When pyridine adsorbed on GaAs(100)-(2×2), ending in As dimers with one H each (coverage 0.78 per nm², intact) is calculated with r2SCAN+rVV10, the surface distortion energy is 0.04 eV, the adsorbate preparation energy is 0.01 eV, the E_int between the deformed adsorbate and surface is -0.54 eV and the nonlocal dispersion contribution to the adsorption energy is -0.34 eV.

We ran HSE06 on a Zr–Si defect pair (Zr_{Hf}–Si_{Hf}) in monoclinic HfO₂ (charge -1, spin 1/2, about C1 symmetry, nucleus: O with 1 Si at 1.67 Å and 2 Hf at 2.10 to 2.18 Å, 1.67 Å from the atom with the most spin) and found that its ¹⁷O HFC principal value A_ii (lowest in magnitude) is -39.5 MHz, its intermediate-magnitude principal value of the ¹⁷O hyperfine tensor is -40.3 MHz, its ¹⁷O A-tensor eigenvalue of largest magnitude is -67.2 MHz and its core correction A_1c to the ¹⁷O Fermi-contact hyperfine coupling is 6.49 MHz.

When a C atom (in C6H18N3Ti; bonded to 3 H and N; one of 6 alike) of the adsorbed product of the step O-H* + Ti(NMe2)4 → O-Ti(NMe2)3* + HNMe2 on OH-terminated m-ZrO₂(1̄11) (4.5 bridging OH nm⁻²) (coverage 0.75 per nm²) is calculated with r2SCAN ΔSCF on r2SCAN+rVV10 geometries (remark: not checked against measurements; the product may have lower forms), the C 1s binding energy shift with respect to C bonded to 3 H and N in gaseous tetrakis(dimethylamido)titanium, average of 8 such atoms is -0.84 eV, the initial-state part of the C 1s shift (relative to C bonded to 3 H and N in gaseous Ti(NMe2)4, a mean over 8 such atoms) is 0.29 eV and the final-state (screening) part of the C 1s shift (relative to C bonded to 3 H and N in gaseous Ti(NMe2)4, a mean over 8 such atoms) is -1.13 eV.

When a lone Mg adatom at a square-microfaceted A step on Ti(0001) is calculated with transition-state theory on RPBE with PBEsol's prefactor (remark: the same calculation in r2SCAN+rVV10 missed its lab check on barriers), the k_hop,down per path (T = 25 °C) is 3.8 s⁻¹, the k_hop,down per path (T = 100 °C) is 960 s⁻¹, the k_hop,down per path (T = 250 °C) is 530000 s⁻¹ and the k_hop,down per path (T = 400 °C) is 1.7e+07 s⁻¹.

When Mg_Al–O_N pair at the 180° (101̄0) domain wall in wurtzite AlN (the zigzag inversion boundary IDB*, charge 0, defect at (0.333, 0.667, 0) and (-0.333, 0.333, 0) of the non-polar parent's cell, one defect per 185 Å² of wall) is calculated with r2SCAN+rVV10, the smallest O bond length, lower-energy domain is 1.89 Å and the Q_B(O), lower-energy domain is -1.79 e.

When Pt on Hf's site in HfZrO4 (space group Pc) (polar orthorhombic phase, Hf and Zr in alternate (001) planes, charge -1, spin 1/2, about C1 symmetry, nucleus: Zr with 7 O at 2.03 to 2.28 Å, 3.22 Å from the atom with the most spin) is calculated with PBEsol on HSE06 geometries (remark: hardly checked against measurements for such a metal; the isotropic part lacks core polarization), the ⁹¹Zr anisotropic hyperfine coupling constant b (A∥ = a + 2b) is 0.22 MHz.

We ran r²SCAN on a vacancy–As defect pair (Vac_{N}–As_{N}) in α-GaN (net spin 0 μB at charge +3 and 1 μB at charge +2, in a metastable form at charge +2) (remark: one charge is never the lowest (negative U); one charge would lose its carrier to a band; this method missed its lab check) and found that its ε(2+/3+) − E_v is -0.05 eV and its E_c − ε(2+/3+) is 2.42 eV.

We ran RPBE//rev-vdW-DF2 on the surface reaction AlI₃(ads) → AlI₂(ads) + I(ads) on Al/Ni-terminated NiAl(110) initially covered with CO at 8.5 per nm² (0.94 nm² cell) (remark: the reactant is unbound in this method, so this means little) and found that its activation energy (E_a) relative to the adsorbed reactant state is 1.59 eV.

When thermal-mode ALD of Mo₅Si₃, step 1 MoI₄, step 2 Si₃H₈, on the Si-terminated Mo₅Si₃(110) growth surface (doses: 10 Pa for 2 s then 100 Pa for 10 s, with 5 s purges) is calculated with a mean-field microkinetic model on r2SCAN+rVV10//rev-vdW-DF2 (worse than guessing on published processes) (remark: this model missed its lab check; growth from the precursor alone may be false; some by-products' volatility is assumed; no growth of Mo5Si3; that may be false, as this functional puts deposition too far uphill), the net growth per cycle (GPC) of Mo at 100 °C is 0.00 atoms/nm², the net growth per cycle (GPC) of Si at 100 °C is 0.00 atoms/nm², the net growth per cycle (GPC) of Mo at 200 °C is 0.00 atoms/nm², the net growth per cycle (GPC) of Si at 200 °C is 0.00 atoms/nm², the net growth per cycle (GPC) of Mo at 300 °C is 0.00 atoms/nm² and the net growth per cycle (GPC) of Si at 300 °C is 0.00 atoms/nm².

When an O atom (bonded to 4 In; 2.74 Å from the defect) at interstitial H (charge -1; as H on metal; nearest metals Zn at 1.7 Å, In at 1.9 Å, In at 3.1 Å, Zn at 3.2 Å and In at 3.2 Å) in amorphous In-Ga-Zn oxide (In:Ga:Zn = 4:1:1) is calculated with LAK on r2SCAN geometries (remark: such values missed their lab check; a learned potential made the glass; usually not the lowest form at this charge; the sign means little, as η is near 1), the ¹⁷O quadrupole coupling constant (C_Q) is -2.05 MHz.

We ran HSE06 on an O vacancy with added NH near the interface of SiO2 on Si(001) (model 2) (1.4 Å into the amorphous SiO2 from interface 1) (remark: one site in one model) and found that its net spin magnetic moment in charge state 0 is 0.00 μ_B.

We ran PBEsol ΔSCF on r2SCAN+rVV10 geometries on a surface Ni atom (bonded to 4 Si, and to Cl of the adsorbate; 0.2 Å above the adsorbate-free surface's top heavy atom; one of 2 alike) beside intact adsorbed GeCl4 on clean NiSi(010) surface (indexed in Pnma with b as the shortest axis) (coverage 0.89 per nm²) (remark: its lab check passed, but had no case like this; the thin slab distorts; the surface is metastable, as it has a lower form; partly dissociated, with a bond stretched by over 18%; at best metastable, as a reacted form is lower) and found that its ΔE_B(Ni 2p3/2) relative to the substrate line is -0.81 eV.

When the reaction Ru(PhEt)(chd)* + O* → Ru(PhEt)* + cyclo[CH(O)CH2CH2CHCHCH]* on Ru(10-11) (PhEt: ethylbenzene, chd: 1,3-cyclohexadiene) is calculated with harmonic transition-state theory on optB88-vdW//rev-vdW-DF2 (remark: the same calculation in rev-vdW-DF2 missed its lab check on barriers; an adsorbed state has a lower form, perhaps behind a barrier; a lower path, on which other bonds change too, may exist; the path's real top is probably higher; only an estimate, as no saddle converged), the log10 of the forward rate constant in s⁻¹ at 200 °C, per site at unit coverages is -33.5, the log10 of the forward rate constant in s⁻¹ at 300 °C, per site at unit coverages is -25.3 and the log10 of the forward rate constant in s⁻¹ at 400 °C, per site at unit coverages is -19.5.

When an O atom (bonded to 3 In and 1 Zn; 3.64 Å from the defect) at an O vacancy with one H 2.3 Å away (charge -1; as H on metal; the missing O was bonded to 1 In and 3 Zn; the metals nearest to the vacant site are In at 1.9 Å, Zn at 2.0 Å, Zn at 2.2 Å, Zn at 2.2 Å and In at 3.0 Å) in amorphous In-Zn oxide (In:Zn = 1:1) is calculated with r²SCAN (remark: not checked against measurements; a learned potential made the glass; it may ionize in a larger cell; metals trap two of the electrons, and in HSE06 such forms are almost never as stable as charge +1; without the cell's charged background, about 0.2 eV higher per unit of positive charge; with the core hole its sign may differ), the ΔE_B(O 1s, initial state) with respect to the pristine-film O average is -0.23 eV and the initial-state oxygen 1s core-electron binding energy minus that of the same atom without the defect is -0.09 eV.

We ran r²SCAN on an O atom (bonded to 1 In and 3 Ga at 1.91 to 2.45 Å) in amorphous In-Ga oxide (In:Ga = 1:1) (defect-free, quenched sample 7) (remark: such values missed their lab check; a learned potential made the glass) and found that its ¹⁷O quadrupole coupling constant (C_Q) is -3.46 MHz and its quadrupole asymmetry parameter η is 0.88.

We ran ωB97X-D3(BJ) on the transition state of the gas-phase protolysis Si(CH3)3(N(CH3)2) + CH3CH2OH → Si(CH3)2(N(CH3)2)(OCH2CH3) + CH4 (singlet path) and found that its magnitude of ν_imag is 923 cm⁻¹ and its q_Hirshfeld (first reactant fragment) is -0.08 e.

We ran ωB97M-V//r2SCAN+rVV10 on the reaction OH* + H2S → SH* + H2O (surface group's replacement) on hydroxylated bixbyite In₂O₃(111) (3.4 bridging OH nm⁻²) (1.78 nm² cell) (remark: not checked against measurements) and found that its precursor-state adsorption energy before reaction (negative = bound) is -0.56 eV.

When an O atom (bonded to 2 In, 1 Ga and 1 Zn; to 2 In and 1 Ga without the defect; 2.79 Å from the defect) at an O vacancy with one H 3.0 Å away (charge -1; as H on metal; the missing O was bonded to 1 In, 1 Ga and 1 Zn; the metals nearest to the vacant site are Zn at 1.6 Å, In at 2.0 Å, Ga at 2.5 Å, Zn at 3.1 Å and Zn at 3.5 Å) in amorphous InGaZnO4 (cooled at 270 K/ps) is calculated with LAK on r2SCAN geometries (remark: such values missed their lab check; a learned potential made the glass; it may ionize in a larger cell; metals trap two of the electrons, and in HSE06 such forms are almost never as stable as charge +1; includes a lasting rearrangement of the glass), the ¹⁷O quadrupole coupling constant (C_Q) is 3.71 MHz.

When a Te–O defect pair (Te_{P}–O_{P}) in cubic GaP (charge +1, spin 1/2, about C1 symmetry, nucleus: Ga with 4 P at 2.36 Å, 3.87 Å from the atom with the most spin, the lower in isotropic coupling's size of 2 such) is calculated with DD-PBE0 on HSE06 geometries (remark: this charge is never the stable one; the isotropic part lacks core polarization), the ⁶⁹Ga isotropic hyperfine coupling is 106 MHz and the dipolar hyperfine coupling T(⁶⁹Ga) (A∥ = A_iso + 2T) is 4.72 MHz.

We ran r2SCAN + T-matrix and Boltzmann transport on Cr on Al's site in wurtzite AlN (space group P63mc) (charge -1, 4 unpaired electrons, no free-carrier scattering, averaged over directions) (remark: this method missed its lab check on dopants that give free carriers; the defect's scattering is probably a little low; leaves out scattering by the defect's spin or reorientation) and found that its lattice contribution to the thermal conductivity at 300 K with 1 × 10¹⁷ defects per cm³ is 342 W/(m·K), its phonon heat conductivity for 1 × 10¹⁸ defects per cubic centimetre at 300 K is 329 W/(m·K), its phonon thermal conductivity at 300 K and a defect density of 1 × 10¹⁹ cm⁻³ is 269 W/(m·K), its lattice heat conductivity for 1 × 10²⁰ defects per cubic centimetre at 300 K is 136 W/(m·K) and its phonon thermal conductivity at 300 K and a defect density of 1 × 10²¹ cm⁻³ is 41.7 W/(m·K).

When the In-P hydrolysis step in acidic wet etching of InP (modeled by the In(OH)₂(H₂O)-PH₂ cluster) with aqueous H₃O⁺ (3 further explicit waters, etchant at 1 mol/L, hydrolysis) is calculated with ωB97M-V/C-PCM//B3LYP-D4 (remark: this method missed its lab check; the metal has fewer neighbors than in many solids, so may react far more easily than its film; the metal may hold too few waters; ωB97M-V's barriers on metals are below measured ones), the Gibbs free energy barrier at 25 °C (largest rise from the reactants or any preceding minimum) is 89.5 kJ mol⁻¹ and the log10 of the pseudo-first-order Eyring rate constant per bond in s⁻¹ at 25 °C and 1 mol/L etchant is -2.9.

When an O vacancy with added F near the interface of amorphous HfO2 on amorphous SiO2 (5.5 Å into the amorphous SiO2 from interface 1) is calculated with TASK (remark: one site in one model; the same calculation in HSE06 missed its lab check), the thermodynamic transition level ε(+1/-1) relative to the valence band maximum of amorphous HfO₂ is 3.68 eV.

We ran r2SCAN+rVV10 on RuCp2 adsorbate on the bare Mo(110) surface (coverage 0.89 per nm², intact) (remark: partly dissociated, with a bond stretched by over 18%) and found that its largest change in Ru-C bond length on adsorption is 2.529 Å, its largest Δd(C-C) on adsorption is 0.117 Å and its largest change in C-H bond length on adsorption is 0.024 Å.

When a Sn–Si defect pair (Sn_{Zn}–Si_{Zn}) in zincite (ZnO) (charge +2, Cs symmetry, atom: the defect's Si, with 4 O as neighbours) is calculated with r²SCAN, the single-atom spring constant k_max along the stiffest direction with all other atoms clamped is 42.7 eV/Å², the on-site force constant along the intermediate principal axis (all other atoms fixed) is 40.6 eV/Å² and the self-force constant along the softest principal axis with the rest of the lattice frozen is 36.8 eV/Å².

When the aqueous cleavage of the Al-As bond of Al(OH)2(H2O)-AsH2 (a cluster model of AlAs) by HBr (3 further explicit waters, etchant at 1 mol/L, its parts already together, direct path with no adduct) is calculated with LC-ωPBE-D3(BJ)/SMD//B3LYP-D4 (remark: this method missed its lab check; the change with temperature is unreliable; the metal has fewer neighbors than in many solids, so may react far more easily than its film; the metal may hold too few waters; ωB97M-V's barriers on metals are below measured ones), the log10 of the per-bond transition state theory rate in s⁻¹ at 80 °C with 1 M preformed etchant complex is 6.9.

When an orthorhombic (Pca2_1) ZrO₂(001) ferroelectric capacitor with Mo(110) electrodes at zero bias (8 cation planes thick, bcc Mo strained to fit the film, abrupt single-domain model, polarization counted from cubic fluorite, with 1/2 N added for each outermost cation at its top interface, polarized away from the top interface) is calculated with TASK on r2SCAN+rVV10 geometries (remark: the same calculation in HSE06 missed its lab check), the n-type Schottky barrier with polarisation pointing away from the interface is 1.82 eV, the electron Schottky barrier height with polarization pointing toward the interface is 1.73 eV, the hole injection barrier at the electrode from which the polarization points away is 3.30 eV and the hole barrier height for polarization directed toward the interface is 3.40 eV.

When a Mg–Mg defect pair (Mg_{Ga}–Mg_{Ga}) in monoclinic Ga₂O₃ (charge +1, spin 3/2, on the Ga site with 6 O at a mean 2.00 Å and the Ga site with 6 O at a mean 2.00 Å, about C1 symmetry, nucleus: O with 2 Ga at 1.91 to 2.10 Å and 1 Mg at 2.14 Å, 3.15 Å from the atom with the most spin) is calculated with r2SCAN on HSE06 geometries, the ¹⁷O NQCC is -11.6 MHz and the spin-up minus spin-down electron count in the atom's Voronoi cell is 0.757 electrons.

We ran r2SCAN molecular dynamics on one impact of a neutral 50 eV Ar atom on unsupported monolayer graphene (incident along the normal, on a line that passes 1.10 Å from C at the top and 1.11 Å from C at the top, slab at 0 K) (remark: one trajectory, not a mean) and found that its maximum depth d_max of Ar below the topmost host atom (negative above it) is 0.77 Å, its distance of closest approach between the projectile and any C atom is 1.59 Å and its max. recoil energy (target C atoms) is 4.73 eV.

We ran HSE06 on r2SCAN geometries on an O atom (bonded to 3 In and 1 Ga; 2.82 Å from the defect) at interstitial H (charge -1; as H on metal; nearest metals In at 1.9 Å, In at 1.9 Å, Ga at 2.6 Å, In at 3.2 Å and Ga at 3.3 Å) in amorphous In-Ga oxide (In:Ga = 2:1) (remark: such values missed their lab check; a learned potential made the glass; usually not the lowest form at this charge; includes a lasting rearrangement of the glass) and found that its ¹⁷O quadrupole coupling constant (C_Q) is 3.13 MHz.

We ran ωB97M-V/SMD//B3LYP-D4 on the first transition state in the aqueous cleavage of the Si-O bond of Si(CH2CH2CF3)(OH)2-OSiH3 (a cluster model of a low-k film or a silane's monolayer) by water (3 further explicit waters, in pure water, associative path; at this point: Si-O forms and 2 H transfers) and found that its WBI of the Si–O bond to the leaving group is 0.55, its q_IAO(central Si) is 1.77 e, its leaving-oxygen IAO charge is -1.04 e and its Si-O Wiberg bond order (forming bond) is 0.49.

We ran HISS on N on Si's site next to interstitial Ni in diamond cubic Si (space group Fd-3m) (net spin 0 μB at charge +1 and 1 μB at charge 0, in a metastable form at charge 0) (remark: a lower electronic state was found; other motions may carry the capture; such barriers missed their lab check, and real ones can be far lower) and found that its Marcus activation energy for electron capture by the defect in charge state +1 is 0.18 eV.

When CH₃CH₂I* → CH₃CHI* + H* on Rh(111) precovered with 3.0 PF₃/nm² (1.01 nm² cell) is calculated with harmonic transition-state theory on optB88-vdW//rev-vdW-DF2 (remark: the same calculation in rev-vdW-DF2 missed its lab check on clean surfaces' barriers; the barrier may be too high, as the path starts above the reactants' lowest state; only an estimate, as no saddle converged; may be too fast, as any rise to the separated fragments isn't counted; a reactant or product has no intact minimum; further bonds break past the saddle), the log10(k_f/s⁻¹) at 200 °C is 4.0, the log10(k_f/s⁻¹) at 300 °C is 5.5 and the log10(k_f/s⁻¹) at 400 °C is 6.6.